Simulation summary

Mg₃SSeTe₂Zn (Pm) / DFT-LDA (remark: doubtful: it includes the strain energy of another functional's geometry) / mixing energy relative to ZnMg₃SeTe₃ and ZnMg₃SeS₃ in the Pmm2 structure: 19.20 meV atom⁻¹